{"compound": "Σ17(223) grain boundary in Cu with S for its roomy atom and its tight atom taken out", "method": "PET-MAD (a learned potential)", "per-defect segregation energy [eV]": -0.472, "grain boundary excess volume [Å]": 0.927}
{"compound": "Σ3 twist (110) grain boundary in Mo with S in hole 1 and S for its roomy atom, in a 2-fold cell", "method": "PET-MAD (a learned potential)", "per-defect segregation energy [eV]": -0.666, "grain boundary energy (GBE) [J m-2]": 0.146, "grain boundary excess volume [Å]": 0.623}
{"compound": "a Σ11(113) grain boundary in Cu with C in hole 1 and C for its roomy atom and its tight atom taken out, in a 4-fold cell", "method": "PET-MAD (a learned potential)", "per-defect segregation energy [eV]": -0.581, "grain boundary energy (GBE) [J m-2]": 0.133, "grain boundary excess volume [Å]": 0.625}
{"compound": "a (10-14) grain boundary in Ru with S in hole 3 and S for its roomy atom", "method": "PET-MAD (a learned potential)", "per-defect segregation energy [eV]": -0.951, "grain boundary energy (GBE) [J m-2]": 0.448, "grain boundary excess volume [Å]": 1.15}